First-principles data

| Crystal | System | Theory | Remark | Harmonic frequency ω [1/cm] |
|---|---|---|---|---|
| clean Si(111)-2×2 with adatoms | band of the symmetric Si-H stretch of SiH2 bonded to Cl and Si (one mode per cell) at the reacting site after the step SiH2Cl2(g) → SiH2Cl* + Cl* (at an adatom and the nearest rest atom (bare Si and bare Si)), 1.5 nm² cell | DFT (PBEsol) | the product may have lower forms | 2130 |
| a-SiO2 surface at a coverage of 4.1 OH/nm² | gain peak (mostly the N-C stretch of CH3 bonded to N) in the infrared difference spectrum (after less before, reacting groups only, field normal to the surface, 20 cm-1 line width) of the step O-H* + Hf(NEtMe)4 → O-Hf(NEtMe)3* + HNEtMe, 1.5 nm² cell | r²SCAN+rVV10 | such values missed their lab check in r2SCAN+rVV10; one small patch, and a learned potential made the glass; the product may have lower forms | 1177 |